DFT results

Task: estimate the GFN1-xTB (tight binding) result for B6N5As in R32 (at 3 GPa).
Answer: reciprocal of the direction-averaged inverse hole effective mass 0.697 mₑ